First-principles data

compound	system	method	remark	log₁₀ Γv (Γv in s⁻¹), minimum-barrier vacancy hop, charge +2, T = 100 °C	log₁₀ Γv (Γv in s⁻¹), minimum-barrier vacancy hop, charge +2, T = 250 °C	log₁₀ Γv (Γv in s⁻¹), minimum-barrier vacancy hop, charge +2, T = 400 °C
V_O in low-density a-InGaZnO4 (4.75 g/cm³)	avg. over sites	HISS + transition-state theory with r2SCAN prefactors	a learned potential made the glass; not checked against measurements	2.2	5.3	7.0